Crystal  Case  Theory  Remark  Result
amorphous HfO2 with 6.7 OH per nm²  reaction [CH3S]* + HfCl4 → Cl* + [CH3S]HfCl3 at a full inhibitor layer of methanethiol (bound by MeSH + OH* → CH3S* + H2O; 3.3 per nm²), 1.19 nm² cell, gas at 10 Pa  transition-state theory on r2SCAN+rVV10  not checked against measurements; from a constrained structure, not a true saddle; in the adsorbed product the ligand only bridges to the surface; one patch of a glass that a learned potential made; the constraint may raise the top; the products lie above the transition state; with estimated vibrations  log10 of the net rate per site in s⁻¹, ignoring competing reactions (150 °C) 0.2; log10 of the net rate per site in s⁻¹, ignoring competing reactions (250 °C) 2.7; log10 of the net rate per site in s⁻¹, ignoring competing reactions (350 °C) 2.8
bare TiN(100)  reaction [C4H9S]* + RuCpEt(CO)2 → [C4H9S]Ru(C5H5)Et(CO)* + CO (RuCpEt(CO)2 = dicarbonyl(cyclopentadienyl)(ethyl)ruthenium) at a full inhibitor layer of butanethiol (bound by BuSH → C4H9S* + ½ H2; 5.6 per nm²), less one molecule per cell,, 1.78 nm² cell, gas at 10 Pa  transition-state theory on optB88-vdW//r2SCAN+rVV10  not checked against measurements; a higher saddle may lie on the way; from a constrained structure, not a true saddle; its electronic state is in doubt; other bonds change too; the reference layer relaxed to a lower form; with estimated vibrations  log10 of the net rate per site in s⁻¹, ignoring competing reactions (150 °C) -33.4; log10 of the net rate per site in s⁻¹, ignoring competing reactions (250 °C) -27.4; log10 of the net rate per site in s⁻¹, ignoring competing reactions (350 °C) -23.3
clean Ru(0001)  reaction [C6H5FN]* + Ru(tmm)(CO)3 → [C6H5FN]Ru(tmm)(CO)2* + CO (Ru(tmm)(CO)3 = tricarbonyl(trimethylenemethane)ruthenium) at a full inhibitor layer of FC6H4NH2 (bound by FC6H4NH2 → C6H5NF* + ½ H2; 2.5 per nm²), surface cell area 1.57 nm², p = 10 Pa  transition-state theory on optB88-vdW//r2SCAN+rVV10  not checked against measurements; an unconfirmed saddle; with estimated vibrations  log10 of the net rate per site in s⁻¹, ignoring competing reactions (150 °C) -9.3; log10 of the net rate per site in s⁻¹, ignoring competing reactions (250 °C) -7.8; log10 of the net rate per site in s⁻¹, ignoring competing reactions (350 °C) -6.7
clean W(110)  reaction [C4H9S]* + Mo(NtBu)2(NMe2)2 → NMe2* + [C4H9S]Mo(NtBu)2(NMe2) (Mo(NtBu)2(NMe2)2 = bis(tert-butylimido)bis(dimethylamido)molybdenum) at a full inhibitor layer of butanethiol (bound by BuSH → C4H9S* + ½ H2; 6.1 per nm²), surface cell area 1.48 nm², p = 10 Pa  transition-state theory on optB88-vdW//r2SCAN+rVV10  not checked against measurements; an inhibitor lifts off the surface, over an unknown barrier; from a constrained structure, not a true saddle; the final products' energy is unknown; with estimated vibrations  log10 of the net rate per site in s⁻¹, ignoring competing reactions (150 °C) -97.0; log10 of the net rate per site in s⁻¹, ignoring competing reactions (250 °C) -79.7; log10 of the net rate per site in s⁻¹, ignoring competing reactions (350 °C) -67.9
amorphous Al2O3 with 7.2×10¹⁴ OH/cm²  reaction C8H11O2Si* + H2 → C8H12O2Si + H* at a full inhibitor layer of trimethoxy(phenyl)silane (bound by SiPh(OMe)3 + H* → SiC8H11O2* + CH4O; 1.8 per nm²), surface cell area 1.11 nm², p = 10 Pa  transition-state theory on optB88-vdW//r2SCAN+rVV10  r2SCAN+rVV10 missed its lab check on layers' densities and losses; a higher saddle may lie on the way; one patch of a glass that a learned potential made; the slab has a lower form  log10 of the net rate per site in s⁻¹, ignoring competing reactions (150 °C) -22.2; log10 of the net rate per site in s⁻¹, ignoring competing reactions (250 °C) -17.5; log10 of the net rate per site in s⁻¹, ignoring competing reactions (350 °C) -14.4; log10 of the net rate per site in s⁻¹, ignoring competing reactions (450 °C) -12.2
amorphous SiO2 with 4.1×10¹⁴ OH/cm²  reaction Si(OH)(OtBu)3 → C12H27O4Si* + H* (by O-H scission; Si(OH)(OtBu)3 = tris(tert-butoxy)(hydroxy)silane) at a full inhibitor layer of (dimethylamino)trimethylsilane (bound by SiMe3(NMe2) + H* → SiC3H9* + C2H7N; 2.8 per nm²), less one molecule per cell,, surface cell area 1.45 nm², p = 10 Pa  transition-state theory on optB88-vdW//r2SCAN+rVV10  not checked against measurements; one patch of a glass that a learned potential made; the slab has a lower form; with estimated vibrations  log10 of the net rate per site in s⁻¹, ignoring competing reactions (150 °C) -8.9; log10 of the net rate per site in s⁻¹, ignoring competing reactions (250 °C) -7.9; log10 of the net rate per site in s⁻¹, ignoring competing reactions (350 °C) -7.5
clean Cu(111)  reaction Hf(OiPr)4 → C12H27HfO4* + H* (by C-H scission; Hf(OiPr)4 = tetraisopropoxohafnium) at a full inhibitor layer of acetylacetone (enol) (bound by Hacac → C5H7O2* + ½ H2; 2.7 per nm²), surface cell area 1.48 nm², p = 10 Pa  transition-state theory on optB88-vdW//r2SCAN+rVV10  not checked against measurements; a product has no bond to the surface, and might desorb; an unconfirmed saddle; assumes that the H is carried off; the inhibitors move aside, over an unknown barrier; with estimated vibrations  log10 of the net rate per site in s⁻¹, ignoring competing reactions (150 °C) 0.9; log10 of the net rate per site in s⁻¹, ignoring competing reactions (250 °C) 0.0; log10 of the net rate per site in s⁻¹, ignoring competing reactions (350 °C) -0.5
clean Mo(110)  reaction Al(iBu)3 → C12H26Al* + H* (by C-H scission; Al(iBu)3 = triisobutylaluminium) at a full inhibitor layer of butanethiol (bound by BuSH → C4H9S* + ½ H2; 5.9 per nm²), less one molecule per cell,, surface cell area 1.54 nm², p = 10 Pa  transition-state theory on r2SCAN+rVV10  not checked against measurements; an unconfirmed saddle; assumes that the H is carried off; with estimated vibrations  log10 of the net rate per site in s⁻¹, ignoring competing reactions (150 °C) -10.7; log10 of the net rate per site in s⁻¹, ignoring competing reactions (250 °C) -9.4; log10 of the net rate per site in s⁻¹, ignoring competing reactions (350 °C) -8.4
amorphous Si3N4 with 4.3 NH2 and 4.3 NH per nm², carrying the product of N-H* + Ru(acac)3 → N-Ru(acac)2* + Hacac  reaction Ru(acac)2* + H2 → RuH(acac)* + Hacac, surface cell area 2.33 nm², p = 10 Pa  transition-state theory on HSE06-D3(BJ)//r2SCAN+rVV10  not checked against measurements; a higher saddle may lie on the way; an approximate top, which may be no true saddle; its edge-sharing tetrahedra may be unusually reactive; one patch of a glass that a learned potential made; the slab has a lower form  log10 of the net rate per site in s⁻¹, ignoring competing reactions (150 °C) -11.1; log10 of the net rate per site in s⁻¹, ignoring competing reactions (250 °C) -8.5; log10 of the net rate per site in s⁻¹, ignoring competing reactions (350 °C) -6.7; log10 of the net rate per site in s⁻¹, ignoring competing reactions (450 °C) -5.5
wurtzite CoO(0001) with 5.7 bridging OH per nm² (a model of native cobalt oxide)  reaction O-H* + Hf(NMe2)4 → O-Hf(NMe2)3* + HNMe2 (Hf(NMe2)4 = tetrakis(dimethylamido)hafnium) at a full inhibitor layer of butylphosphonic acid (bound by BuPO3H2 → PC4H10O3* + H*; 2.8 per nm²), surface cell area 1.40 nm², p = 10 Pa  transition-state theory on rev-vdW-DF2//r2SCAN+rVV10  not checked against measurements; a product has no bond to the surface, and might desorb; a surface atom is drawn up, over an unknown barrier; an unconfirmed saddle; other bonds change too; the true top may be higher; this method nearly closes the oxide's gap; with estimated vibrations  log10 of the net rate per site in s⁻¹, ignoring competing reactions (150 °C) 4.1; log10 of the net rate per site in s⁻¹, ignoring competing reactions (250 °C) 3.0; log10 of the net rate per site in s⁻¹, ignoring competing reactions (350 °C) 1.7
native oxide of molybdenum, modeled as amorphous MoO3 with 4.1 OH per nm²  reaction [C4H12NSi]* + Ru(tmm)(CO)3 → [C4H12NSi]Ru(tmm)(CO)2* + CO (Ru(tmm)(CO)3 = tricarbonyl(trimethylenemethane)ruthenium) at a full inhibitor layer of bis(dimethylamino)dimethylsilane (bound by SiMe2(NMe2)2 + H* → SiC4H12N* + C2H7N; 2.0 per nm²), less one molecule per cell,, surface cell area 1.46 nm², p = 10 Pa  transition-state theory on r2SCAN+rVV10  not checked against measurements; from a constrained structure, not a true saddle; its electronic state is in doubt; one patch of a glass that a learned potential made; with estimated vibrations  log10 of the net rate per site in s⁻¹, ignoring competing reactions (150 °C) -11.3; log10 of the net rate per site in s⁻¹, ignoring competing reactions (250 °C) -9.4; log10 of the net rate per site in s⁻¹, ignoring competing reactions (350 °C) -8.1